{"compound": "CaCuGe2O6", "space_group": "C2/c, monoclinic", "method": "r2SCAN+rVV10", "energy of formation [eV/atom]": -1.99}
{"compound": "Ba3UO6", "space_group": "Fm-3m", "experimental value": "Ba3UO6 (phase not stated): formation enthalpy -3210.4 kJ/mol (298.15 K, solution calorimetry)", "method": "r²SCAN", "energy of formation [eV/atom]": -3.14}
{"compound": "BiCuIn2Te2", "space_group": "I-4m2, tetragonal", "method": "HSE", "energy of formation [eV/atom]": -0.29}
{"compound": "K2O6ReU", "space_group": "Fm-3m, cubic", "method": "r2SCAN+U", "energy of formation [eV/atom]": -2.54}